BEEF-vdW run on Zr2SnSSe5 in #8, +0.8% biaxial strain in the (001) plane finished: atomic volume = 28.8 A^3/atom
MACE-MPA-0 (machine-learned potential) run on V2WNb2 in R-3m finished: atomic volume = 15.9 A^3/atom
MACE-MPA-0 (machine-learned potential) run on LaPtAlGe in #63, -1% uniaxial strain along [010] finished: atomic volume = 21.3 A^3/atom
DFT-PBEsol run on Sr2Pt3LiSb4 in #115 finished: atomic volume = 23.1 A^3/atom